r²SCAN ΔSCF on r²SCAN+rVV10 geometries run on bare bixbyite In2O3(111), surface In atom (bonded to 5 O; 0.9 Å below the surface's top heavy atom; one of 12 alike) finished: In 3d5/2 BE shift from the substrate signal = 0.19 eV, initial-state In 3d5/2 chemical shift referenced to the substrate signal = 0.08 eV, ΔBE_final(In 3d5/2) vs. substrate peak = 0.11 eV
r²SCAN ΔSCF on r²SCAN+rVV10 geometries run on clean amorphous InGaZnO4 surface, In atom (in C6H15InN; bonded to 2 C and N, and to O of the surface) of reacted (3-dimethylaminopropyl)dimethylindium (split into C6H15InN (on O) and CH3 (on In)), coverage 0.86 per nm² (remark: not checked against measurements; one small patch, and a learned potential made the glass; other products may be lower) finished: core-level In 3d5/2 binding-energy shift (relative to In bonded to 3 C and N in gaseous InMe2(dmp)) = 1.23 eV, initial-state part of the In 3d5/2 shift (relative to In bonded to 3 C and N in gaseous InMe2(dmp)) = 2.09 eV, final-state (screening) part of the In 3d5/2 shift (relative to In bonded to 3 C and N in gaseous InMe2(dmp)) = -0.86 eV